{"compound": "palladium monosilicide", "space_group": "P213, No. 198", "method": "revPBE", "average DOS within approximately ±0.2 eV of the Fermi level [states/eV per atom]": 0.318}
{"compound": "B20 manganese monosilicide", "system": "biaxial ε∥ = -0.5%, (001) plane", "observed": "unstrained MnSi (cubic B20, P213): ordered moment = 0.4 μB (for Mn, helimagnetic ordered state)", "method": "PBEsol", "average DOS within approximately ±0.2 eV of the Fermi level [states/eV per atom]": 0.661, "spin polarization P close to the Fermi level [%]": -46.16, "highest spin moment of any atom [Bohr magnetons]": 1.012}
{"compound": "EuGeN2", "space_group": "P3m1", "system": "+1% biaxial strain in the (0001) plane", "method": "PBEsol", "remark": "doubtful", "average DOS within approximately ±0.2 eV of the Fermi level [states/eV per atom]": 0.904, "spin polarization P close to the Fermi level [%]": 86.88}
{"compound": "Zn2MgNi", "space_group": "P4/mmm, No. 123", "method": "revTPSS", "average DOS within approximately ±0.2 eV of the Fermi level [states/eV per atom]": 0.405}
{"compound": "GaCr3N", "space_group": "Pm-3m, No. 221", "system": "using the Co3GaN cell parameters", "method": "LDA", "average DOS within approximately ±0.2 eV of the Fermi level [states/eV per atom]": 0.910, "highest spin moment of any atom [Bohr magnetons]": 0.000}
{"compound": "Pd5CaSe", "space_group": "P4/mmm", "method": "r2SCAN+rVV10", "average DOS within approximately ±0.2 eV of the Fermi level [states/eV per atom]": 0.362, "polycrystalline shear modulus in the Voigt-Reuss-Hill approximation [GPa]": 41.71, "E_VRH [GPa]": 112.8, "C11 [GPa]": 170.4, "C12 [GPa]": 116.6, "C13 [GPa]": 97.92}
{"compound": "elemental silver", "space_group": "Fm-3m, No. 225", "system": "under 4.5 GPa pressure", "observed": "Ag (Fm-3m) at ambient pressure: plasma energy = 8.88 eV (Drude fit to reflectance)", "method": "LAK", "average DOS within approximately ±0.2 eV of the Fermi level [states/eV per atom]": 0.267, "Fermi-surface average of vF [10⁵ m/s]": 14.53, "direction-averaged Drude plasma frequency [eV]": 9.156, "direction-averaged resistivity scaling figure of merit (ρ0λ) [10⁻¹⁶ Ω m²]": 8.780}
{"compound": "bismuth antimonide", "space_group": "P63mc, No. 186", "method": "PBEsol", "remark": "doubtful", "average DOS within approximately ±0.2 eV of the Fermi level [states/eV per atom]": 0.319}
{"compound": "VTaH", "space_group": "Cm, No. 8", "method": "LDA", "average DOS within approximately ±0.2 eV of the Fermi level [states/eV per atom]": 0.615, "Fermi-surface average of vF [10⁵ m/s]": 4.529}
{"compound": "Sb2RuAlO6", "space_group": "C2/m, No. 12", "system": "under 12 GPa pressure", "method": "revTPSS", "average DOS within approximately ±0.2 eV of the Fermi level [states/eV per atom]": 0.285, "spin polarization P close to the Fermi level [%]": -27.38}
{"compound": "Ru9Mo", "space_group": "P-6m2, No. 187", "system": "biaxial ε∥ = -1%, (0001) plane", "method": "PBEsol", "average DOS within approximately ±0.2 eV of the Fermi level [states/eV per atom]": 0.834, "average in-plane stress (tensile positive) [GPa]": -7.367}
{"compound": "CsCl-type InPd", "method": "PBEsol", "average DOS within approximately ±0.2 eV of the Fermi level [states/eV per atom]": 0.351}